aqueous-phase Si–C scission by HF in the Si(OH)3-CH2SiH3 cluster model of SiC or SiCO, 6 further explicit waters, etchant at 1 mol/L, dissociative path; ωB97M-V/SMD//B3LYP-D4 (remark: this method missed its lab check; no saddle was found, so a constrained structure stands in for it); electronic energy of the third transition state relative to the separated reactants (Si-F forms and 2 H transfers) 85.4 kJ/mol